Formula, Symmetry, Functional, Remark, Total magnetic moment per atom [μB per atom]
Ca₄O₃, "P3̄m1, no. 164", DFT-r2SCAN, -, 0.01
LiNiN, "Pmc2₁, no. 26", DFT-r2SCAN, -, 0.00
FeSc2TaS6, P31m, r²SCAN+rVV10, -, 0.00
Li26AgBi9, P63/mcm, r²SCAN+rVV10, -, 0.00
ErY₃Cu₄Ge₄, "P6₃mc, no. 186", r²SCAN+rVV10, 4f moments left out, 0.00
Ti₂GeO₂, "P1, no. 1", DFT-r2SCAN, the magnetic order is undecided, 0.01
lanthanum metaborate, "C2/c, no. 15", r²SCAN+rVV10, -, 0.00
BaGe₂O₄, "P1̄, no. 2", DFT-r2SCAN, -, 0.00
Lu3RhO6, Ia-3, r²SCAN+rVV10, -, 0.00
Cu₃FeGaRh₃O₉, "P3m1, no. 156", DFT-HSE06, the magnetic order is undecided, 0.00
GaRuO₄, "P2₁/c, no. 14", r²SCAN+rVV10, -, 0.00
ScAlTiO₅, "P4/nmm, no. 129", DFT-r2SCAN, -, 0.00